ordered Sn₀.₅Ge₂.₅N₄ (Pm) was studied in PBEsol, where its mean distance to the nearest neighbour equals 1.851 Å, its lattice constant a equals 8.106 Å, its lattice constant b equals 3.139 Å, its lattice constant c equals 8.202 Å, its β of the conventional cell equals 119.1 ° and its mean distance from Sn to its 4 nearest neighbours equals 1.992 Å.

HfSnO₄(010) (Cmmm) (thickness t = 10.2 Å) was studied in MACE-MPA-0+D3(BJ) (machine-learned potential), where its surface energy equals 1.4 J/m².

Within r2SCAN, GaBAl₂N₄ (Pm) is found to have a mean electron effective mass of 0.35 electron masses.

The (010) surface of HfMo (Cmmm) (12.3 Å film) was studied in optB86b-vdW, where its work function equals 4.2 eV.

yttrium niobate(010) (Imm2) (thickness t = 6.6 Å) was studied in HSE06@PBE, where its ionization potential equals 7.9 eV.

ordered Hf₀.₅Ti₀.₅O₂(100) (Pmn2₁) (thickness t = 5.9 Å) was studied in HSEsol, where its ionization potential equals 8.8 eV.

A neutral Cu vacancy in γ-copper iodide (cell size N_atoms = 32) was studied in PBEsol, where its mean outward shift of the defect site's first shell of neighbours equals -0.066 Å and its largest shift of a host atom equals 0.066 Å.

ordered Sc₀.₆In₀.₄N(110) (I4/mmm) (thickness t = 6.9 Å) was studied in r2SCAN, where its ionization potential equals 4.2 eV.

Within PBE, Hf₃TiCN₃ (P4mm) is found to have a lowest optical phonon at the zone centre (negative if imaginary) of 105.1 cm⁻¹.

Within r2SCAN, titanium aluminide(112̄0) (P6̄m2) (thickness t = 10.0 Å) is found to have a work function of 3.5 eV.

The (11-20) surface of PbSb2O6-type CaSb2O6 (P-31m) (8.0 Å film) was studied in HSE06, where its electron affinity equals 4.9 eV.

A neutral W interstitial in 2H-WSSe (P63mc) (24-atom cell, from the pure elements) was studied in rev-vdW-DF2 (remark: doubtful: the cells may differ in a second way, such as a distortion that only some of them made, so their differences needn't come from the stated change), where its formation energy equals 4.2 eV.

Within PET-OMat-S (machine-learned potential), Ga2Al2As3Bi (Pm) is found to have a formation energy of -0.2 eV per atom.

Ni₂ZnGa(110) (P4/mmm) (thickness t = 10.1 Å) was studied in SevenNet-0 (machine-learned potential), where its surface energy equals 1.1 J/m².

A neutral Cd interstitial in Cd2SSe (R-3m) (28-atom cell) was studied in LDA, where its density of states within about 0.4 eV of the Fermi level equals 0.101 states/eV per atom.

The (100) surface of Ga2AlAs2Sb (Pmn21) (8.2 Å film) was studied in LDA, where its electron affinity equals 4.2 eV.